compound & symmetry & theory & remark & result \\
\hline
triclinic Cd$_{6}$S$_{2}$Te$_{3}$Se & No. 1 & SCAN & doubtful: it includes the strain energy of another functional's geometry & energy of formation -0.60 eV/atom \\
FeGa2Se4 & I-4 & PET-OMat-S (machine-learned potential) & - & volume 25.0 Å³/atom \\